Computed values

CoTi (110) (space group Pm3̄m, #221) (d_slab = 16.6 Å) was studied in MEAM (force field), where its surface energy equals 2.78 J/m².
Within PW91, the (110) surface of AlSb (space group F-43m) (8.8 Å film) (remark: doubtful: it includes the strain energy of another functional's geometry) is found to have a surface energy of 0.59 J/m².
The (110) surface of TiNiSi (space group F-43m) (7.8 Å film) was studied in GGA-PBE (remark: doubtful: it includes the strain energy of another functional's geometry), where its surface energy equals 2.37 J/m².
In₃P₂As (100) (space group I4/mmm, #139) (d_slab = 3.9 Å) was studied in r²SCAN, where its surface energy equals 0.50 J/m².
Within MEAM (force field), Cr₃Fe₄ (100) (space group C2/m, #12) (d_slab = 8.3 Å) is found to have a surface energy of 2.41 J/m².
The (11-20) surface of Ti2GaAs3 (space group P-6m2) (5.4 Å film) was studied in GGA-PBE, where its surface energy equals 0.85 J/m².
Within r²SCAN, L11 NiCu (101̄0) (d_slab = 6.4 Å) is found to have a surface energy of 2.27 J/m².
The (110) surface of Sc2InN3 (space group I4/mmm) (4.5 Å film) was studied in GGA-PBEsol, where its surface energy equals 1.12 J/m².
MnP-type NiGe (010) (d_slab = 8.6 Å) was studied in r²SCAN, where its surface energy equals 1.63 J/m².
Ti₂SiGe₃ (001) (space group P2/c, #13) (d_slab = 8.7 Å) was studied in PET-MAD-S 1.6 (machine-learned potential), where its surface energy equals 1.56 J/m².
The (110) surface of AlN (space group F-43m) (6.2 Å film) was studied in r²SCAN, where its surface energy equals 2.49 J/m².
Within r²SCAN, Bi₂O₂Se (101) (space group I4/mmm, #139) (d_slab = 7.4 Å) is found to have a surface energy of 0.43 J/m².
The (101) surface of LaMn2Si2 (space group I4/mmm) (7.4 Å film) was studied in r²SCAN (remark: doubtful: it includes the strain energy of another functional's geometry), where its surface energy equals 1.51 J/m².
The (100) surface of beta-Ga2O3 (space group C2/m) (17.9 Å film) was studied in MACE-MPA-0 (machine-learned potential), where its surface energy equals 0.44 J/m².
Within CHGNet 0.3.0 (machine-learned potential), alpha-Tl (0001) (d_slab = 8.3 Å) is found to have a surface energy of 0.18 J/m². Experiment gives Tl (phase not stated) a mean surface energy of 0.56 J/m² (553 K).
Within MACE-MPA-0 (machine-learned potential), TaNbN₂ (112̄0) (space group P6̄m2, #187) (d_slab = 8.9 Å) is found to have a surface energy of 2.00 J/m².
fluorite-type NiSi₂ (110) (d_slab = 17.3 Å) was studied in r²SCAN, where its surface energy equals 1.23 J/m².
Hf₂CoNi₃Si₄ (010) (space group Cm, #8) (d_slab = 3.7 Å) was studied in PET-OMat-S (machine-learned potential) (remark: doubtful: the cells may differ in a second way, such as a distortion that only some of them made, so their differences needn't come from the stated change), where its surface energy equals 2.00 J/m².
BaFe₂S₃ (110) (space group Cmcm, #63) (d_slab = 6.8 Å) was studied in MACE-MPA-0 (machine-learned potential), where its surface energy equals 0.31 J/m².
The (110) surface of Ni2GeSi (space group Pmm2) (9.1 Å film) was studied in GGA-PBE, where its surface energy equals 0.74 J/m².
Within MACE-MPA-0 (machine-learned potential), HgZnSSe (112̄0) (space group R3m, #160) (d_slab = 8.3 Å) is found to have a surface energy of 0.22 J/m².
Within PET-OMAD-S (machine-learned potential), C49 TiSi₂ (001) (d_slab = 3.6 Å) is found to have a surface energy of 1.88 J/m².
Within PET-OMat-S+D3(BJ) (machine-learned potential), Al₅NP₄ (100) (space group Imm2, #44) (d_slab = 5.6 Å) is found to have a surface energy of 1.19 J/m².
Within SevenNet-0 (machine-learned potential), β-Co (001) (d_slab = 6.9 Å) is found to have a surface energy of 2.29 J/m². When Co (Fm-3m) is measured, the mean surface energy is 2.282 J/m² (high temperature, near melting point).